First-principles data

- ordered Hf<sub>0.5</sub>Zr<sub>0.5</sub>O<sub>2</sub> (P-4m2, tetragonal), external pressure of 12 GPa: HSE06@PBE calculated lowest direct bandgap 6.494 eV
- Na2ZnVO4 (P-6m2): SevenNet-l3i5 (machine-learned potential) shear modulus (VRH average) 13.51 GPa, polycrystalline Young's modulus (Hill) 37.92 GPa, single-crystal elastic constant C11 109.5 GPa, single-crystal elastic constant C12 101.9 GPa, single-crystal elastic constant C13 44.03 GPa, single-crystal elastic constant C33 61.99 GPa